Calculated properties

[DFT (LDA)] intermetallic Mg2NiLi in Fm-3m, no. 225: incompressibility = 71 GPa
[PET-MAD-S 1.6 (machine-learned potential)] Ca2AgBiS4 in P2/m: incompressibility = 62 GPa